HSE06 ΔSCF on r2SCAN+rVV10 geometries run on gaseous isobutene, C atom (bonded to 2 H and C), one molecule in free space finished: core-level C 1s binding energy (from the vacuum level, calibrated to one measured line) = 289.81 eV, core-level C 1s binding-energy shift (relative to C bonded to 4 H in gaseous CH4) = -1.03 eV
RPBE ΔSCF on r2SCAN+rVV10 geometries run on bare RuAl(110) surface, C atom (bonded to 2 H, C and Ga, and to Ru of the surface) of intact adsorbed GaEt3, surface concentration Γ = 1.00 nm⁻² (remark: its lab check passed, but had no case like this; partly dissociated, with a bond stretched by over 18%; at best metastable, as a reacted form is lower) finished: core-level C 1s binding energy (from the Fermi level, calibrated to one measured line) = 283.61 eV